Computed values

## monoclinic HfO2 in P21/c, Cr on Hf's site, net spin 2 μB at charge 0 and 3 μB at charge -1
DD-r2SCAN results
configuration coordinate displacement ΔQ for the 0/-1 transition: 2.17 amu^½ Å
maximum displacement of any atom between the q = 0 and q = -1 geometries: 0.13 Å

## silicon, complex of the vacancy and an interstitial H atom, M_tot = 1 μ_B at q = 0, M_tot = 2 μ_B at q = -1
DFT (r2SCAN) results
remark: the spin is unsure
configuration coordinate displacement ΔQ for the 0/-1 transition: 3.23 amu^½ Å
maximum displacement of any atom between the q = 0 and q = -1 geometries: 0.26 Å

## beta-silicon nitride, As-for-N substitution, 3-fold Si-coordinated N site, mean distance 1.74 Å, total magnetic moment 0 μB for q = -2 and 1 μB for q = -3
HISS results
remark: it has rearranged away from the named sites; one charge is never the lowest (negative U)
configuration coordinate displacement ΔQ for the -2/-3 transition: 3.63 amu^½ Å
maximum displacement of any atom between the q = -2 and q = -3 geometries: 0.32 Å

## alpha-quartz silica in P3₂21, P-for-O substitution, M_tot = 0 μ_B at q = +5, M_tot = 1 μ_B at q = +4
DD-r2SCAN results
remark: it has rearranged away from the named sites; an unsure charge correction
configuration coordinate displacement ΔQ for the +5/+4 transition: 6.18 amu^½ Å
maximum displacement of any atom between the q = +5 and q = +4 geometries: 0.64 Å

## 4H-SiC in P63mc, N on C's site next to interstitial H, on the quasi-cubic site of C, net spin 1 μB at charge +1 and 0 μB at charge 0
hybrid DFT (HSE06) results
remark: one charge is never the lowest (negative U)
configuration coordinate displacement ΔQ for the +1/0 transition: 1.17 amu^½ Å
maximum displacement of any atom between the q = +1 and q = 0 geometries: 0.26 Å

## m-zirconium dioxide, Re-for-Zr substitution, overall spin moment 0 μB when the defect charge is -3, 1 μB when it is -4, metastable arrangement when it is -3
hybrid DFT (HSE06) results
remark: one charge is never the lowest (negative U)
configuration coordinate displacement ΔQ for the -3/-4 transition: 2.49 amu^½ Å
maximum displacement of any atom between the q = -3 and q = -4 geometries: 0.18 Å